Computed values

According to vdW-DF2, Rb₃CrO₈ [I4̄2m, tetragonal] has a magnetic moment per atom of 0.08 Bohr magnetons per atom.
According to r2SCAN meta-GGA, FeGaO4 [I41md] (-1.6% biaxial strain in the (001) plane) has a magnetic moment per atom of 0.00 Bohr magnetons per atom.
When Fe0.5Ni0.5 (alloy, Fm-3m) is measured, the saturation moment per atom is 1.56 μB (single crystal, 300 K, disordered, volume magnetization). According to r2SCAN meta-GGA, L10 NiFe [P4/mmm, tetragonal] has a magnetic moment per atom of 1.76 Bohr magnetons per atom.
According to HSE06 hybrid DFT, MnAl2TiO6 [R3] (-0.5% biaxial strain in the (0001) plane) (remark: not the ground state) has a magnetic moment per atom of 0.50 Bohr magnetons per atom.